Computed values

With HSE, we obtain for ordered In0.6Al0.4P0.4Sb0.6 [R3m, rhombohedral] a theoretical electronic band gap of 0.32 eV.
With mBJ, we obtain for coesite (SiO2) (+2% biaxial strain parallel to (100)) a theoretical electronic band gap of 7.92 eV. Measurements on unstrained SiO2 (α-quartz, P3121) find a band gap of 8.9 eV.
Calculations on ordered Na0.5Li0.5ScS2 [P3m1, trigonal] with MN15-L yield a theoretical electronic band gap of 2.28 eV.
With HSE, we obtain for PuGe [Pnma] a theoretical electronic band gap of 0.00 eV.
Calculations on C6H16ClIN2Zn [C2/c, monoclinic] (at 2 gigapascals) with HSE06+D3(BJ) yield a theoretical electronic band gap of 6.05 eV.
Calculations on In2Ge2O7 [P43212, tetragonal] (constrained to the Y2Ge2O7 lattice) with vdW-DF-cx yield a theoretical electronic band gap of 1.33 eV. In the lab, unstrained In2Ge2O7 (C2/m) shows a band gap of 4.43 eV.
Calculations on MgRuCuZn [Pmmm, orthorhombic] (+3.6% biaxial strain parallel to (001), zero out-of-plane strain) with HSE yield a theoretical electronic band gap of 0.00 eV.
With DD-r2SCANH, we obtain for Na2Ba2UO2S4 [P-1, triclinic] (+3.6% axial strain along [001] at fixed cross-section) a theoretical electronic band gap of 3.31 eV.